DFT results

Hf4SSe6Te (P3m1), O substitutional on Se (OSe) (site 6 of 6), 1 in every 24 substituted
functional: HSE06+D3(BJ)
remark: doubtful
electronic DOS in a window of about ±0.4 eV centered on the Fermi energy: 0.091 states/eV per atom